Calculated properties

Crystal  Symmetry  System  Functional  Result
Ga2Al4As5Sb  R3  Si replacing Ga (next to 4 As), 1 out of 8  HSE06  computed widest gap near the Fermi level 1.262 eV; computed gap between filled and empty levels 0.000 eV
Zn3Ga2Sn3N8  P-4  C replacing N (next to 1 Ga, 2 Sn and 1 Zn), 12.5% C-doped  HSE06  computed widest gap near the Fermi level 1.198 eV; computed gap between filled and empty levels 0.000 eV
CuAlSSe  I212121  Cl replacing S, 1 out of 8  HSE06  computed widest gap near the Fermi level 2.479 eV; computed gap between filled and empty levels 0.000 eV
NaCr3O8  C2/m  -  HSE06  computed widest gap near the Fermi level 2.942 eV; computed gap between filled and empty levels 2.942 eV; largest spin moment on one atom 2.536 μB